compound  case  functional  remark  ΔEel (separated reactants → INT1 adduct) [kJ mol⁻¹]  electronic energy change on forming the second intermediate (an adduct) from the isolated reactants [kJ mol⁻¹]
aqueous cleavage of the Ge-O bond of Ge(GeH3)3-OH (a cluster model of germanium) by HF2⁻  microsolvated by 3 extra waters, 1 mol/L etchant, associative route  ωB97M-V/SMD//B3LYP-D4  this method missed its lab check  -21.4  -42.7